Computed values

According to HSE06 (relaxed in HSE06) + transition-state theory with r2SCAN prefactors, interstitial H in amorphous In-Ga-Zn oxide (In:Ga:Zn = 2:1:3) (162-atom sample no. 4) (remark: a learned potential made the glass; the activation energy is too high, to judge by measurements) has an activation energy for defect diffusion (charge +1, 100–400 °C) of 1.23 eV and a log10 D_0 (cm²/s), q = +1, 100–400 °C of -1.4.
According to r2SCAN-D4//ωB97X-D3(BJ), the gas-phase dissociative ionization e⁻ + PdCl2(PMe3) → PdCl(PMe3)⁺ + Cl + 2 e⁻ (remark: not checked against measurements) has a minimum energy thermochemically required for the reaction at 0 K of 10.59 eV.